rev-vdW-DF2 gives TiCl4 adsorbed on Si/Ti-terminated C54-TiSi2(131) (axes a < b < c) (remark: this method missed its lab check on binding energies) a ΔG of adsorption at 200 °C and a pressure of 10 Pa, harmonic adsorbate model of -1.94 eV, a ΔG of adsorption at 300 °C and a pressure of 10 Pa, harmonic adsorbate model of -1.68 eV and a ΔG of adsorption at 400 °C and a pressure of 10 Pa, harmonic adsorbate model of -1.41 eV.
DD-PBE0 on HSE06 geometries predicts that a hafnium vacancy in tetragonal HfSiO4 (hafnium orthosilicate) (I41/amd) (charge +1, spin 1/2, about C1 symmetry, nucleus: O with 1 Si at 1.60 Å and 2 Hf at 2.14 to 2.29 Å, 2.76 Å from the atom with the most spin) (remark: the state is in doubt) has an isotropic ¹⁷O HFCC of -1.77 MHz, an anisotropic ¹⁷O hyperfine coupling constant b (A∥ = a + 2b) of -4.47 MHz, a CQ(¹⁷O) of -2.90 MHz and a site spin magnetisation (Voronoi-cell integration) of 0.022 electrons.
PBE0-D3(BJ)//ωB97X-D3(BJ) predicts that dissociative electron ionisation of an isolated SiHClBr molecule giving neutral SiClBr, H⁺ and 2 outgoing electrons (remark: not checked against measurements) has a reaction threshold energy from thermochemistry at 0 K of 15.71 eV.
r2SCAN+rVV10//rev-vdW-DF2 gives the reaction Ru(CH3C(CH)C(CH2)CH3)* → Ru* + CH3C(CH)C(CH2)CH3* on Ru/Si-terminated CsCl-type RuSi(110) (remark: this method puts whole depositions too far uphill) a reaction energy with each species adsorbed separately of 0.81 eV.
transition-state theory on optB88-vdW//r2SCAN+rVV10 predicts that the reaction Hf(MeCp)2Me(OMe) → Hf(MeCp)2(OMe)* + Me* (Hf(MeCp)2Me(OMe) = methoxo(methyl)bis(methylcyclopentadienyl)hafnium) at a full inhibitor layer of bis(dimethylamino)dimethylsilane (bound by SiMe2(NMe2)2 → SiC6H17N2* + ½ H2; 1.9 per nm²) on clean Ru(0001) surface (10 Pa gas pressure, 1.57 nm² cell) (remark: not checked against measurements; an unconfirmed saddle; the inhibitors move aside, over an unknown barrier; with estimated vibrations) has a log10(k/s⁻¹) from the adsorbed state at 250 °C of -5.5.
rev-vdW-DF2 predicts that the dissociation of cyclo[C(CC)CCH(O)CCHCH]* into cyclo[CCCH(O)CCHCH]* and C2* on Mo(111) (remark: this method missed its lab check; the saddle has no imaginary mode on a rigid slab; the barrier may be too low, as DFT didn't follow the whole path) has a transition-state energy relative to the adsorbed reactant of 0.95 eV.
r2SCAN+rVV10 gives a free-standing (001) slab of monoclinic (P21/c) Hf0.5Zr0.5O2 with 6 cation layers (alternating Hf and Zr planes, 2 HF adsorbed per 27 Å² cell on each surface) (remark: not checked against measurements; sensitive to the arrangement of H) an average bond length of 2-fold coordinated F at the surface with the lower vacuum level of 2.13 Å, a mean Bader charge on F atoms coordinated by 2 cations on the lower-vacuum-level face of -0.77 e, an average bond length of 2-fold coordinated O at the surface with the lower vacuum level of 1.99 Å, a mean Bader charge on O atoms coordinated by 2 cations on the lower-vacuum-level face of -1.24 e, an average bond length of 3-fold coordinated O at the surface with the lower vacuum level of 2.10 Å and a mean Bader charge on O atoms coordinated by 3 cations on the lower-vacuum-level face of -1.31 e.
PBEsol predicts that charge-compensated Ca-doped tetragonal Hf0.5Zr0.5O2 (P42/nmc) with Ca on 3.12% of cation sites and vacancies on 1.56% of O sites (stress-free, Zr16Hf15CaO63 SQS supercell, one configuration) (remark: the same calculation in r2SCAN+rVV10 missed its lab check) has a mean static dielectric constant at fixed strain of 61.8, a lowest principal static κ at fixed strain of 20.9, a second-largest principal static permittivity at constant strain of 68.8 and a greatest principal value of the static relative permittivity tensor at zero strain change of 95.8.
r2SCAN on HSE06 geometries predicts that tungsten in an interstitial position in alpha-aluminium oxide (R-3c) (charge +1, spin 1/2, about Ci symmetry, nucleus: O with 4 Al at 1.87 to 2.20 Å and 1 W at 2.13 Å, 2.13 Å from the atom with the most spin, mean of 2 alike) (remark: in a test radical the isotropic part was over 25% off the all-electron value) has an isotropic ¹⁷O HFCC of -2.24 MHz and an anisotropic ¹⁷O hyperfine coupling constant b (A∥ = a + 2b) of -4.13 MHz.
r2SCAN gives Ag at the Σ19(331)[1-10] STGB in fcc Cu (1 solute atom per 1.11 nm²) (remark: this method missed its lab check) a segregation energy at the preferred site with respect to the substitutional position in bulk Cu (negative = exothermic) of -0.34 eV.
transition-state theory on r2SCAN+rVV10 gives the reaction Si2H6(g) + H* → Si2H5* + H2(g) (exchange with a surface group; the molecule's Si atom gives one of its own H atoms to the leaving group, and takes the surface's) at a surface Ge atom on Ge(111):H (in-plane supercell area 1.25 nm²) (remark: not checked against measurements) a log₁₀ of the rate of crossing the barrier from the gas, per free site, in s⁻¹, at p = 1 Torr and T = 300 °C of -12.8, a log₁₀ of the rate of crossing the barrier from the gas, per free site, in s⁻¹, at p = 1 Torr and T = 400 °C of -10.2, a log₁₀ of the rate of crossing the barrier from the gas, per free site, in s⁻¹, at p = 1 Torr and T = 500 °C of -8.3, a base-10 logarithm of the rate constant (s⁻¹) at 300 °C, with the adsorbed state as the initial state of -4.5 and a base-10 logarithm of the rate constant (s⁻¹) at 400 °C, with the adsorbed state as the initial state of -1.8.
LDA on r2SCAN+rVV10 geometries predicts that a free-standing (001) film of 3 cation layers cut from polar orthorhombic (Pca21) HfO2 (polar axis c, 1×2 cell, with 1 × (O²⁻ added on the positive face and O²⁻ taken off on the negative face) per 52 Å² cell) (remark: not checked against measurements; it may have no barrier to the lower form; only metastable) has a surface formation energy (mean of both faces) of 2.2 J m-2, an E_rel (reference: bulk monoclinic P21/c) of 1267.9 meV per cation, a (E − E_bare)/N for N charge pairs placed on the film's surfaces of -2.053 eV and an E_vac(P+ face) − E_vac(P− face) of 0.69 eV.